DFT results

Q: What does optB86b-vdW give for BeCdSSe (space group P3m1) ((0001) in-plane biaxial strain of -2.25%)?
A: The cell volume per atom is 20.3 Å³ per atom.